DFT results

* orthorhombic Ba5 Ge2 Te2 [Cmce, no. 64]: r2SCAN density 5.15 g/cm³, energy above competing phases -11 meV/atom, cohesive energy 3.83 eV/atom
* hexagonal lanthanum fluoride [P6_3/mmc, no. 194]: r²SCAN+D4 density 6.40 g/cm³, energy above competing phases 252 meV/atom; vs measured: LaF3 (P-3c1): density 5.936 g/cm³
* Ac3O4 [P-3m1]: r2SCAN density 8.72 g/cm³, energy above competing phases 15 meV/atom, cohesive energy 6.55 eV/atom, states at Fermi level 0.07 per eV per atom
* rhombohedral Er1 Rb1 S2 [R-3m, no. 166]: r2SCAN density 4.92 g/cm³, energy above competing phases -101 meV/atom
* rhombohedral Ru3 Si1 Y2 [R-3m, no. 166]: PBEsol density 8.36 g/cm³, energy above competing phases 36 meV/atom, states at Fermi level 0.93 per eV per atom
* tetragonal Bi2 I1 O4 Y1 [P4/mmm, no. 123]: r²SCAN+rVV10 density 7.97 g/cm³, energy above competing phases -68 meV/atom, cohesive energy 4.94 eV/atom
* monoclinic Be1 Co35 O36 [Pm, no. 6]: r²SCAN+U density 5.20 g/cm³, energy above competing phases 7 meV/atom
* triclinic Ga2 In1 S4 [P1, no. 1]: r²SCAN+rVV10 density 3.86 g/cm³, energy above competing phases 36 meV/atom, cohesive energy 3.76 eV/atom
* EuHf3N5 [Cmcm]: r2SCAN density 10.92 g/cm³, energy above competing phases 23 meV/atom, cohesive energy 6.79 eV/atom, states at Fermi level 0.27 per eV per atom
* tetragonal Mn1 Rh1 Sb1 [P4/nmm, no. 129]: r2SCAN density 8.42 g/cm³, energy above competing phases 82 meV/atom, cohesive energy 4.15 eV/atom, states at Fermi level 0.55 per eV per atom
* triclinic Sb7 Se17 Ti4 [P-1, no. 2]: r²SCAN+D4 density 5.33 g/cm³, energy above competing phases 50 meV/atom, states at Fermi level 0.21 per eV per atom
* trigonal Ca1 La4 O13 Si3 [P-3, no. 147]: r²SCAN+rVV10 density 5.16 g/cm³, energy above competing phases -44 meV/atom, cohesive energy 6.98 eV/atom
* orthorhombic Ca1 Nb2 O4 [Pbcm, no. 57]: r2SCAN density 5.48 g/cm³, energy above competing phases -80 meV/atom, cohesive energy 6.69 eV/atom
* SrRu4O12 [P2/m]: r2SCAN density 4.61 g/cm³, energy above competing phases 99 meV/atom, cohesive energy 4.80 eV/atom
* tetragonal Ce1 Ge3 Ni1 [I4mm, no. 107]: LDA density 8.02 g/cm³, states at Fermi level 1.62 per eV per atom
* tetragonal Ir4 Sc5 Sn1 [P4/m, no. 83]: PBEsol density 10.70 g/cm³, energy above competing phases 63 meV/atom, states at Fermi level 0.57 per eV per atom